DFT results

crystal  symmetry  theory  energy of formation [eV per atom]
ZrMo₂N  P4/nmm, tetragonal  DFT (r2SCAN)  -0.9
NbPt₂  Immm, orthorhombic  hybrid DFT (HSE06)  -0.9